Computed values

Task: estimate the optPBE-vdW result for Zr3IrGa5 (P31m).
Answer: density of states within about 0.4 eV of the Fermi energy 0.443 states/eV per atom

Q: What does MACE-MPA-0 (machine-learned potential) give for orthorhombic Cu$_6$Pd$_5$Fe (Immm)?
A: The G$_{VRH}$ is 46.94 GPa, the Hill Young's modulus E$_H$ is 126.8 GPa, the Poisson's ratio (Voigt–Reuss–Hill average) is 0.351, the longitudinal sound velocity v$_l$ (polycrystalline) is 4.556 km/s, the v$_t$ (polycrystal) is 2.182 km/s and the elastic Debye temperature θ$_D$ is 306.0 K.

Q: What does hybrid DFT (HSE06) give for Sc2ZrAl6 (P6/mmm)?
A: The theoretical bandgap is 0.00 eV.

Task: estimate the r²SCAN+D3(BJ)+SOC result for a substitutional niobium impurity at the molybdenum site (Nb$_{\mathrm{Mo}}$) (site 3 of 3) in tetragonal Mo$_6$W (I4/mmm) (8.33% Nb).
Answer: density of states within about 0.4 eV of the Fermi energy 0.538 states/eV per atom

Task: estimate the DFT-PBEsol result for the (101) face of tetragonal SnIn$_4$ (P4/nbm) (9.2 Å film).
Answer: density of states within about 0.2 eV of the Fermi energy 0.431 states/eV per atom

Q: What does hybrid DFT (HSE06) give for the (100) face of orthorhombic SiSn (Pnnm) (12.0 Å film, hydrogen-capped)?
A: The theoretical minimum direct band gap is 1.728 eV and the excess energy per unit surface area vs. the bulk and free H$_2$ molecules is 0.495 J m⁻².

Q: What does DFT (r2SCAN) give for tetragonal Ni$_{15}$PtCo$_4$ (P4/mmm)?
A: The E$_f$ is -0.01 eV/atom.

When undoped Ca2SnO4 (Pbam) is measured, the band gap is 5.05 eV.
Q: What does LDA+U give for a substitutional titanium impurity at the tin site (Ti$_{\mathrm{Sn}}$) in orthorhombic dicalcium stannate (Pbam) (1 in 4)?
A: The theoretical widest band gap in the vicinity of the Fermi level is 2.741 eV and the theoretical occupied-unoccupied gap is 2.741 eV.

Q: What does SCAN+rVV10 give for a substitutional thallium impurity at the mercury site (Tl$_{\mathrm{Hg}}$) in trigonal Zn$_2$HgS$_2$Se (P3m1) (1 in 4) (remark: doubtful: the moment doesn't fit the electron count, so bands are partly filled on this k-mesh)?
A: The total spin moment m$_s$ of the cell is 0.777 Bohr magnetons and the largest on-site spin moment is 0.173 Bohr magnetons.

Task: estimate the PET-MAD-S 1.6 (machine-learned potential) result for monoclinic AgMo$_5$ (C2/m).
Answer: G$_{VRH}$ 98.07 GPa, Hill Young's modulus E$_H$ 253.3 GPa, Poisson's ratio (Voigt–Reuss–Hill average) 0.292, longitudinal sound velocity v$_l$ (polycrystalline) 5.714 km/s, v$_t$ (polycrystal) 3.099 km/s and elastic Debye temperature θ$_D$ 409.2 K

In the lab, V2O3 (R-3c) shows a formation enthalpy of -290 kcal/mol, or -2.52 eV/atom (298 K).
Q: What does RPA@r²SCAN give for corundum-type vanadium trioxide?
A: The E$_f$ is -2.45 eV/atom.

Q: What does hybrid DFT (HSE06) give for a substitutional indium impurity at the palladium site (In$_{\mathrm{Pd}}$) in tetragonal Ni$_3$PdCa$_2$As$_4$ (P$\bar{4}$m2) (1 in 4)?
A: The density of states within about 0.4 eV of the Fermi energy is 0.339 states/eV per atom.

Q: What does DFT (r2SCAN) give for Y3Si (Pnma)?
A: The density of states within about 0.4 eV of the Fermi energy is 1.097 states/eV per atom.

Q: What does HSEsol give for InZr$_2$N MAX phase?
A: The density of states within about 0.4 eV of the Fermi energy is 0.318 states/eV per atom.

Q: What does hybrid DFT (HSE06) give for the (11$\bar{2}$0) face of hexagonal AlRuZr$_4$C$_2$ (P$\bar{6}$m2) (8.1 Å film)?
A: The E$_{vac}$ − E$_F$ is 3.06 eV.

Q: What does DFT (r2SCAN) give for tetragonal Ga$_4$Cr$_2$Sc (I4/mmm)?
A: The net magnetic moment μ is 0.20 μ_B/atom.

Task: estimate the MACE-MPA-0 (machine-learned potential) result for monoclinic Ti$_3$ZrHf$_4$O$_4$ (Cm).
Answer: G$_{VRH}$ 67.98 GPa, Hill Young's modulus E$_H$ 180.6 GPa, highest Γ-point phonon frequency of the simulation cell 378.5 cm^-1, alloy formation enthalpy from the P2/m parent compounds HfTiO and HfZrO 16.42 meV/atom, Poisson's ratio (Voigt–Reuss–Hill average) 0.328 and longitudinal sound velocity v$_l$ (polycrystalline) 5.220 km/s

Q: What does DFT (LDA) give for tetragonal lithia (P4$_2$/mnm)?
A: The theoretical minimum direct band gap is 3.431 eV.

Q: What does HSE06+D3(BJ) give for a sheet of SnTe2 (R-3m) (1 layer) (remark: doubtful: it includes the strain energy of another functional's geometry)?
A: The E$_f$ is -0.02 eV/atom.

Q: What does hybrid DFT (HSE06) give for tetragonal Al$_4$NbTi$_2$Ta (I4/mmm) (remark: doubtful: it includes the strain energy of another functional's geometry)?
A: The E$_f$ is -0.40 eV/atom.

Task: estimate the hybrid DFT (HSE06) result for monoclinic AgPd$_6$Fe$_2$ (C2/m).
Answer: net magnetic moment μ 0.93 μ_B/atom

Task: estimate the r²SCAN-L result for tetragonal Pd$_2$Zr$_3$Hf (P4mm).
Answer: theoretical bandgap 0.00 eV

Q: What does DFT (LDA) give for a substitutional barium impurity at the rubidium site (Ba$_{\mathrm{Rb}}$) in orthorhombic MgRb$_2$CsBr$_5$ (Immm) (1 in 8) (remark: doubtful: it includes the strain energy of another functional's geometry)?
A: The ΔE$_{sub}$ is 0.40 eV.

Q: What does rVV10 give for a neutral molybdenum monovacancy (V$_{\mathrm{Mo}}$) (site 1 of 3) in monoclinic Mo$_3$WS$_2$Te$_6$ (Pm) (24-atom cell, from the pure elements)?
A: The defect formation enthalpy ΔH$_f$ is 1.89 eV.